| Crystal | Symmetry | Case | Theory | Remark | Result |
|---|---|---|---|---|---|
| 4H-SiC | P63mc | Al on Si's site, 4H polytype, hexagonal (h) Si site, charge -1, no free-carrier scattering, averaged over directions | r2SCAN + T-matrix and Boltzmann transport | this method missed its lab check on dopants that give free carriers; the defect's scattering is probably a little low | κ_L at 300 K with 1 × 10¹⁷ defects/cm³ 429 W/(m K); k_L (300 K, defect conc. 1e18 cm⁻³) 428 W/(m K); lattice heat conductivity for 1 × 10¹⁹ defects per cubic centimeter at 300 K 423 W/(m K); lattice thermal conductivity κ_L (300 K, 1e20 defects/cm³) 387 W/(m K); phononic thermal conductivity at 300 K with 1 × 10²¹ defects per cubic centimetre 272 W/(m K) |
| coincidence interface of B20 CoSi(001) with Ti-terminated TiN(111) | - | matched at 6:15 surface cells, rotated by 0°, TiN strained by 1.5% and -2.4% | RPBE | not checked against measurements; an idealized interface; the interface was relaxed in a higher electronic state; its electronic or magnetic state is unsure | W_sep for cleavage within the CoSi, interfacial CoSi layer left on the interface 2.67 J m-2 |
| amorphous InGaZnO_x (In/Ga/Zn molar ratio 10/1/1) | - | O atom (neighbours Zn at 1.99 Å (which has 4 O), In at 2.17 Å (5 O), In at 2.28 Å (6 O), In at 2.38 Å (6 O); 2.6 Å from the defect) at an O vacancy (charge +2; the missing O was bonded to 3 In; nearest metals In at 2.4 Å, In at 2.6 Å, In at 2.9 Å, In at 2.9 Å and Zn at 3.2 Å), 1 eV broadening, energy scale calibrated to ZnO's measured peak | r2SCAN with a full core hole | not checked against measurements; a learned potential made the glass | σ_peak (O K-edge absorption, 1st of 2 peaks) 1.10 Mb; X-ray absorption cross-section σ at the 2nd of 2 O K-edge peaks 0.72 Mb |
| an isolated pair of neutral Zn and Rh atoms | - | lowest electronic state found, relative to the separate atoms | scalar-relativistic LDA | not checked against measurements | interaction energy at a separation of 2.2 Å -1.969 eV |
| •Si≡O3 defect near the interface of SiO2 on Si-strained Si0.75Ge0.25(001) | - | 3.6 Å into the amorphous SiO2 from interface 2, total charge 0, reaction: Si-F + H2O → Si-OH + HF | HISS | one path at one site in one model; the products have a lower arrangement; not checked against measurements | final-state energy relative to the isolated neutral passivated site and gas-phase H2O 0.58 eV |
| SiCl4 adsorption on fluorinated monoclinic ZrO2(001), bridging F coverage 7.5 nm⁻² | - | coverage 0.93 per nm², intact | HSE06-D3//r2SCAN+rVV10 | not checked against measurements; at best metastable, as a reacted form is lower in r2SCAN+rVV10 | E_ads (negative for stable adsorption) -0.69 eV |
| exchange reaction HfF4(g) + Zn(C2H5)2(g) → Hf(C2H5)F3(g) + Zn(C2H5)F(g) | - | - | PW6B95-D3(BJ)//ωB97X-D3(BJ) | not checked against measurements | 298 K reaction enthalpy 95.9 kJ/mol |
| Si(110) with all other surface sites terminated by H | - | reaction Si2H5* + H* → SiH2* + SiH4(g) (elimination from an adsorbed fragment; the group's SiH3 leaves with the other site's H, and its Si atom bonds to that site) at two bonded surface atoms (Si-Si2H5 and Si-H), 1.25 nm² cell | transition-state theory on HSE06-D3(BJ)//r2SCAN+rVV10 | not checked against measurements; a lower path may exist | base-10 logarithm of the rate constant in s⁻¹ for crossing the activation barrier at 400 °C -8.0; base-10 logarithm of the rate constant in s⁻¹ for crossing the activation barrier at 600 °C -3.2; base-10 logarithm of the rate constant in s⁻¹ for crossing the activation barrier at 800 °C -0.1; base-10 logarithm of the rate constant in s⁻¹ for crossing the activation barrier at 1000 °C 1.9 |
| OsSi in amorphous form | - | melt-quenched | DFT-PBEsol | not fully relaxed; a learned potential made the glass | density of states at the Fermi energy N(E_F) 0.42 states/(eV atom); energy above the Pm-3m crystal 0.283 eV/atom |
| the gas-phase dissociative electron attachment e⁻ + InCl2(NSi2H6) → InCl2⁻ + NSi2H6 | - | - | r2SCAN-D4//ωB97X-D3(BJ) | not checked against measurements | thermochemical threshold E_th(0 K) -0.28 eV |
| 4H-SiC/SiO2 heterostructure formed on the polar faces (model no. 4) | - | Si atom (bonded to 4 O at 1.63 to 1.64 Å; 5.1 Å into the amorphous SiO2 from the interface at the Si face (0001) of 4H-SiC) in a stack | PBEsol ΔSCF on HSE06 geometries | atoms' shifts narrowly missed their lab check; one small model of the interface; the frozen core made Si's shifts 12% too large in test molecules; includes this model's interface dipole | Si 2p BE shift (reference: mean peak position inside the 4H-SiC) 2.91 eV; initial-state Si 2p binding-energy shift, referenced to the average in the 4H-SiC interior 1.33 eV; electronic relaxation contribution to the Si 2p BE shift from the average over interior silicon atoms of the 4H-SiC 1.58 eV |
| reaction Ta((CH3)3CNH)(NH)* → Ta((CH3)3CNH)N* + H* on N-terminated ε-TaN(10-11) | - | - | rev-vdW-DF2 | this method missed its lab check | intrinsic activation energy of the surface step, from the adsorbed reactant 0.73 eV |
| amorphous Al2O3 with 7.2 OH per nm² | - | surface Al atom (bonded to 4 O, and to N of the adsorbate; 1.7 Å below the adsorbate-free surface's top heavy atom) beside intact adsorbed trimethyl(pyrrolidino)silane, coverage 0.90 per nm² | PBEsol ΔSCF on r2SCAN+rVV10 geometries | its lab check passed, but had no case like this; one small patch, and a learned potential made the glass; the surface is metastable, as it has a lower form; a bond of the surface opens | binding energy offset of the aluminum 2p3/2 photoemission peak from the substrate's own peak 0.73 eV |
| gaseous AsOF3 | - | name: trifluorooxoarsenic | r2SCAN-D4//ωB97X-D3(BJ) | not checked against measurements | first vertical ionization energy 12.74 eV; first adiabatic ionization energy 12.02 eV; electron affinity at the fixed neutral geometry 0.49 eV; EA_ad 2.23 eV; E(neutral) − E(anion) at the anion's equilibrium geometry 4.14 eV |
| reaction SiOC(CH3)(CHC(CH3)(O))* → acac* + Si* on Si-terminated PtSi(011) (axes b < a < c) | - | acac: acetylacetonate | r2SCAN+rVV10//rev-vdW-DF2 | the same calculation in rev-vdW-DF2 missed its lab check; the barrier may be too low, as DFT didn't follow the whole path; a much lower path may exist | intrinsic activation energy of the surface step, from the adsorbed reactant 1.44 eV |
| IGZO (InGaZnO4) | P2/m | point defect Zn_In, Ga and Zn ordered in rows, charge 0, spin 1/2, on the In site with 6 O at a mean 2.19 Å, about C2h symmetry, nucleus: Zn with 6 O at 2.04 to 2.29 Å, part of the defect, 2.04 Å from the atom with the most spin | DD-PBE0 on HSE06 geometries | the isotropic part lacks core polarization | ⁶⁷Zn isotropic hyperfine interaction A_iso -99.1 MHz; axial component (A∥ − A_iso)/2 of the ⁶⁷Zn hyperfine tensor -15.3 MHz |
| amorphous HfO2 and amorphous SiO2 between TiN(001) electrodes with 1.7 more O per nm² | - | Hf atom (bonded to 7 O at 2.04 to 2.57 Å; 2.9 Å into the amorphous HfO2 from the electrode's outer plane) in a stack | DFT-r2SCAN | one small model of the interface | ground-state Bader charge of Hf 2.68 e; core-hole-induced increase in on-site electron occupation for bands within about 1 eV of E_F 0.65 |
| reaction Ru(tmm)(CO)3(g) + 4 SiHCl3(g) → RuSi(s) + 3 SiCl4(g) + 2 C2H2(g) + 3 CO(g) + 3 H2(g) | - | tmm: trimethylenemethane | RPBE//rev-vdW-DF2 | this method missed its lab check, putting depositions too far uphill | reaction energy from total electronic energies 5.53 eV; reaction Gibbs energy at 200 °C with all gaseous species at partial pressures of 1 bar 1.17 eV; reaction Gibbs energy at 300 °C with all gaseous species at partial pressures of 1 bar 0.38 eV; reaction Gibbs energy at 400 °C with all gaseous species at partial pressures of 1 bar -0.40 eV |
| reaction HCl + Al(OH)2(OAlF(OH)(H2O))(H2O) → AlFCl(OH)(H2O) + Al(OH)3(H2O) in water | - | undissociated molecules at 1 mol/L in pure water, no explicit solvent | LC-ωPBE-D3(BJ)/SMD//B3LYP-D4 | checked against only a few measurements | ΔG of reaction (25 °C) 4.1 kJ/mol |
| gas-phase dipolar dissociation e⁻ + AuS → Au⁺ + S⁻ + e⁻ | - | - | CCSD(T)//ωB97X-D3(BJ) | not checked against measurements; includes a large, rough spin-orbit shift | thermochemical threshold E_th(0 K) 9.79 eV |
| isolated neutral Be–Cd atom pair | - | lowest electronic state found, relative to the separate atoms | scalar-relativistic ωB97M-V | not checked against measurements | interaction energy at a separation of 0.4 Å 776.6 eV; interaction energy at a separation of 0.45 Å 567.1 eV; interaction energy at a separation of 0.5 Å 426.6 eV; interaction energy at a separation of 0.6 Å 256.1 eV; interaction energy at a separation of 0.7 Å 157.4 eV; interaction energy at a separation of 0.8 Å 96.30 eV |
| tungsten disilicide (WSi2) | I4/mmm | C11b structure, in shear on (001) along [110], other stresses relaxed | DFT-r2SCAN | - | minimum eigenvalue of the acoustic tensor at 24.5% shear strain 16.2 GPa |
| amorphous indium-gallium oxide (1:5 In:Ga) | - | In atom (neighbours O at 2.09, 2.10, 2.11, 2.18 and 2.24 Å; nearest metal Ga at 3.19 Å; 4.28 Å from the defect) at an O vacancy (charge +1; the missing O was bonded to 1 In and 3 Ga; nearest metals Ga at 1.9 Å, Ga at 2.2 Å, Ga at 2.3 Å, In at 2.5 Å and Ga at 3.4 Å) | LAK on r2SCAN geometries | a learned potential made the glass; this form is never the stable one in HSE06 | s-channel spin population in the atom's projector augmented-wave sphere 0.003 electrons; atomic p spin population (PAW sphere) 0.002 electrons; d-orbital spin population in the atom's PAW sphere 0.000 electrons |
| atomic O adsorbed on Si0.5Ge0.5(100), with OH on each dimer's Si and H on its Ge, on alternate sides of the row | - | coverage 0.82 per nm² | rev-vdW-DF2//r2SCAN+rVV10 | not checked against measurements; one random arrangement of the alloy; a bond of the surface opens | E_ads (negative for stable adsorption) -6.78 eV; adsorption energy relative to ½ O2 -3.70 eV |
| Ti-for-Si substitution in the TiN(001)/a-SiO2/TiN(001) stack (excess O: 1.7 nm⁻²) | - | 2.1 Å from the electrode's outer plane at interface 1, at a site bonded to 1 N + 3 O, 8.6×10¹³ per cm² | DFT-HSE06 | one site in one model | defect-induced gain in Bader electrons of the electrode -0.51; net atomic charge of Ti from Bader analysis 2.17 e |
| gas-phase reaction Ti(NEtMe)(OMe)3 → Ti(NHMe)(OMe)3 + C2H4 | - | - | r2SCAN-D4//PBE0-D3(BJ) | not checked against measurements | one-step activation enthalpy at 298 K 262.5 kJ/mol |
| gas-phase reaction TaI5 + CH3OH → Ta(CH3O)I4 + HI | - | - | PW6B95-D3(BJ)//ωB97X-D3(BJ) | the same calculation in ωB97M-V missed its lab check on activation energies | ΔH‡(298 K) relative to separated reactants on the singlet surface -3.5 kJ/mol |
| TiN(111), with a full layer of O in the places of the next N, and H on one O in three | - | F atom (in C4HF5, which has no bond to the surface; bonded to C; F-C 1.34 Å) of reacted hexafluorobutadiene (split into C4HF5 (with H from the slab, with no bond to the surface) and HF (with H from the slab, with no bond to the surface)), coverage 1.08 per nm² | PBEsol ΔSCF on r2SCAN+rVV10 geometries | not checked against measurements; an idealized termination; other products may be lower; a charge-transfer final state, so the main line may lie higher | F 1s core-electron binding energy (CEBE) shift vs. isolated C4F6 (F attached to C, 1.35 Å from the adjacent heavy atom), with the work function of the surface without adsorbate added -2.91 eV |
| MoSi2 | I4/mmm | free-standing 1.17 nm thick (001) film, 9 atomic layers, both faces Si-terminated and cut 1.29 Å above the next Mo layer, with 9.7 O atoms/nm² adsorbed in an ordered layer on the top face, 300 K, current along [010] | PBEsol on rescaled r2SCAN geometries | not checked against measurements; partly reconstructed from the ideal cut | conductance per unit width in the ballistic limit 3.80 G₀/nm; conductance per unit cross-section in the ballistic limit 0.251 ×10¹⁵ S/m²; ratio of ballistic conductance per cross-sectional area to that of the bulk 2.14; (σ/τ)/(σ/τ)_bulk at equal constant τ 1.51; G_bal/G_bal,clean along the same crystal direction 0.994 |
| Ti segregant at the Σ11 (332)[1-10] STGB in fcc Cu | - | one solute atom per 1.20 nm² | RPBE | only its sign in r2SCAN was checked against measurements | Rice-Wang ΔW_sep per solute, no solute migration to a better surface site after cleavage (< 0 embrittling) 0.53 eV |
| Ru(0001) with a (2×2) overlayer of 0.25 ML O in hcp hollow sites | - | reaction SiMe3(NMe2) → C5H14NSi* + H* (by C-H scission, on the surface's metal atoms; SiMe3(NMe2) = (dimethylamino)trimethylsilane), 1.01 nm² cell | r2SCAN+rVV10 | not checked against measurements | reaction energy from the separated reactants to the adsorbed products -0.85 eV |
| cubic Y2O3 | Ia-3 | interstitial Na | DFT-r2SCAN | this charge state isn't settled | r_min(Na–O), charge state q = -1 2.29 Å |